First-principles data

[r2SCAN+rVV10] Si3BC3S [P-3m1]: modulus of rigidity = 71 GPa, Young's modulus = 174 GPa
[DFT-r2SCAN] MnLa2N3 [Immm]: modulus of rigidity = 83 GPa, Young's modulus = 209 GPa